Calculated properties

B2GP-PLYP-D3(BJ)//ωB97X-D3(BJ) predicts that gaseous AlMe2(OAc) (name: (acetato)dimethylaluminium) (remark: not checked against measurements) has a first vertical ionization energy of 9.68 eV and an adiabatic ionisation potential (AIP) of 8.80 eV. CCSD(T)//ωB97X-D3(BJ) predicts that gaseous TaH3 (name: tantalum trihydride) (remark: not checked against measurements) has a first vertical ionization energy of 7.90 eV, an adiabatic ionisation potential (AIP) of 7.76 eV, a vertical electron affinity (VEA) of 0.71 eV, an adiabatic electron affinity Eea of 0.87 eV and an anion vertical detachment energy of 1.04 eV. CCSD(T)//ωB97X-D3(BJ) predicts that gaseous P(O)H2 (name: dihydridooxophosphorus) (remark: not checked against measurements) has a first vertical ionization energy of 9.63 eV, an adiabatic ionisation potential (AIP) of 8.85 eV, a vertical electron affinity (VEA) of 1.39 eV, an adiabatic electron affinity Eea of 1.86 eV and an anion vertical detachment energy of 2.18 eV. CCSD(T)//ωB97X-D3(BJ) gives gaseous WF3Cl2 (name: dichlorotrifluorotungsten) (remark: not checked against measurements) a first vertical ionization energy of 9.17 eV, an adiabatic ionisation potential (AIP) of 8.79 eV, a vertical electron affinity (VEA) of 2.29 eV, an adiabatic electron affinity Eea of 3.04 eV and an anion vertical detachment energy of 3.50 eV. B2GP-PLYP-D3(BJ)//ωB97X-D3(BJ) gives gaseous MoOI2 (name: diiodooxomolybdenum) (remark: not checked against measurements; spin-contaminated) a first vertical ionization energy of 8.60 eV. r2SCAN-D4//ωB97X-D3(BJ) gives gaseous MoCl2Br2 (name: dibromodichloromolybdenum) (remark: not checked against measurements) a first vertical ionization energy of 8.44 eV, an adiabatic ionisation potential (AIP) of 8.40 eV, a vertical electron affinity (VEA) of 1.83 eV, an adiabatic electron affinity Eea of 2.59 eV and an anion vertical detachment energy of 3.18 eV. B2GP-PLYP-D3(BJ)//ωB97X-D3(BJ) predicts that gaseous AlH3(NH3) (name: amminetrihydridoaluminium) (remark: not checked against measurements) has a first vertical ionization energy of 9.99 eV and an adiabatic ionisation potential (AIP) of 8.85 eV. ωB97M-V//ωB97X-D3(BJ) gives gaseous NbCl5(NH3) (name: amminepentachloroniobium) (remark: not checked against measurements) a first vertical ionization energy of 10.69 eV, an adiabatic ionisation potential (AIP) of 9.71 eV, a vertical electron affinity (VEA) of 2.75 eV, an adiabatic electron affinity Eea of 3.14 eV and an anion vertical detachment energy of 3.37 eV.